Simulation summary

Ca2Ge3O8 [C2/m] by HISS (remark: doubtful) → hole conductivity effective mass (directional harmonic mean) 2.711 m0
Zn6TeSe5 [C2] by r2SCAN (remark: doubtful) → hole conductivity effective mass (directional harmonic mean) 0.393 m0
Ti3NiPt3Bi4 [Cm] by r2SCAN → hole conductivity effective mass (directional harmonic mean) 0.608 m0, energy of mixing ΔE_mix (reference states: Ti3Pt4Bi4 and Ti3Ni4Bi4, both in space group I-42m) 6.186 meV/atom
HgZn2SSe2 [Cm] by PBEsol → hole conductivity effective mass (directional harmonic mean) 0.142 m0, arithmetic mean of the Voigt and Reuss shear moduli 24.26 GPa, VRH Young's modulus 64.55 GPa, Poisson's ratio (Voigt–Reuss–Hill average) 0.331, polycrystalline longitudinal sound velocity 3.919 km/s
NaAgIn2Te4 [I-42m] by r2SCAN → hole conductivity effective mass (directional harmonic mean) 0.304 m0
SrPbZr3O8 [Cm] by r2SCAN (remark: doubtful) → hole conductivity effective mass (directional harmonic mean) 1.460 m0
aluminum thiophosphate (AlPS4) [C2/m] by rVV10 → hole conductivity effective mass (directional harmonic mean) 1.239 m0, arithmetic mean of the Voigt and Reuss shear moduli 19.12 GPa, VRH Young's modulus 48.05 GPa, Poisson's ratio (Voigt–Reuss–Hill average) 0.257
tin sesquioxide (Sn2O3) [R-3] by SOGGA → hole conductivity effective mass (directional harmonic mean) 0.684 m0
Fr3Cu3Sb2 [R-3m] by r2SCAN → hole conductivity effective mass (directional harmonic mean) 0.808 m0, arithmetic mean of the Voigt and Reuss shear moduli 5.33 GPa, VRH Young's modulus 14.56 GPa, C11 26.41 GPa, C12 11.17 GPa, C13 13.18 GPa
boron monoselenide (BSe) [P-3m1], 2D sheet, 3 layers by LDA+SOC → hole conductivity effective mass (directional harmonic mean) 3.696 m0
GaSF [R3m], 2D sheet, 1 layer by rVV10 → hole conductivity effective mass (directional harmonic mean) 0.380 m0
nickel chloride (NiCl2) [P63mc], 2D sheet, 2 layers by LDA → hole conductivity effective mass (directional harmonic mean) 0.804 m0, largest on-site spin moment 1.354 μB
La3GaAl4O12 [Cm] by rMS-RPBEl (remark: doubtful) → hole conductivity effective mass (directional harmonic mean) 1.569 m0
BiSbSeTe2 [Cm] by LDA → hole conductivity effective mass (directional harmonic mean) 0.334 m0
Cd2Zn2Hg2S3Se3 [Cm] by AM05 → hole conductivity effective mass (directional harmonic mean) 0.169 m0
Cd3ZnSTe3 [R3m] by PBEsol (remark: doubtful: the gap is so narrow that the bands may be inverted) → hole conductivity effective mass (directional harmonic mean) 0.126 m0
RbLiPdF6 [P312] by r2SCAN+D3(BJ)-ATM (remark: doubtful) → hole conductivity effective mass (directional harmonic mean) 6.635 m0
ordered AgInS0.5Se1.5 [C2] by TM (remark: doubtful: this method may have relaxed the cell to another structure than the given one) → hole conductivity effective mass (directional harmonic mean) 0.281 m0
ZrSnS4 [C2/m], 2D sheet, 1 layer by TASK → hole conductivity effective mass (directional harmonic mean) 0.415 m0
RbInSe2 [C2/m] by AK13 (remark: doubtful) → hole conductivity effective mass (directional harmonic mean) 0.824 m0
magnesium metagermanate (MgGeO3) [P21/m] by rev-vdW-DF2 → hole conductivity effective mass (directional harmonic mean) 3.681 m0
RbGa2F7 [Cmmm] by PBEsol (remark: doubtful) → hole conductivity effective mass (directional harmonic mean) 3.566 m0
SbSeCl [P21/m] by PBEsol+D3(BJ) → hole conductivity effective mass (directional harmonic mean) 0.876 m0
ordered ZrMo0.5W1.5O8 [P1] by r2SCAN (remark: doubtful) → hole conductivity effective mass (directional harmonic mean) 2.511 m0